Calculated properties

orthorhombic SnSe (tin(II) selenide) (space group #63), -1% strain applied along the [100] axis / r2SCAN / effective mass of electrons: 0.22 m_e
Cd7SSe2Te4 (space group Cm) / PBE / effective mass of electrons: 0.05 m_e
Zr3HfO8 (space group P-43m) / PBEsol+U / effective mass of electrons: 1.22 m_e
orthorhombic O6 Sn1 Sr2 Zr1 (space group #38) / LDA / effective mass of electrons: 0.32 m_e